freestanding anatase (I41/amd) TiO₂ (101) slab with 6 cation layers, unpassivated slab, 2×1 in-plane supercell, 1 Y in place of Ti and 1 H interstitial per 39 Å², dopants in the second cation plane
functional: r²SCAN on r²SCAN+rVV10 geometries
remark: the same calculation in r2SCAN+rVV10 missed its lab check
segregation energy from the film's middle (negative if favorable): -0.094 eV per Y